Compound & Symmetry & Theory & Result & measured \\
\hline
Na$_7$BaUP & P4/nmm & DFT-r2SCAN & density 2.54 g/cm³; energy above competing phases 64 meV/atom; cohesive energy 2.08 eV/atom; states at Fermi level 0.58 per eV per atom & - \\
CsLi$_2$Br$_3$ & Immm & r2SCAN+rVV10 & density 3.78 g/cm³; energy above competing phases 3 meV/atom; cohesive energy 3.25 eV/atom & - \\
zinc blende InAs & F-43m & r2SCAN+rVV10 & density 5.60 g/cm³; energy above competing phases -274 meV/atom; cohesive energy 3.21 eV/atom & density 5.667 g/cm³ (cubic, 300 K), cohesive energy 139.8 kcal/mol (sphalerite, heat of atomization from formation and evaporation heats) \\
Be(H$_2$PO$_2$)$_2$ & I-42d & r2SCAN+rVV10 & density 0.84 g/cm³; energy above competing phases 82 meV/atom; cohesive energy 4.30 eV/atom & - \\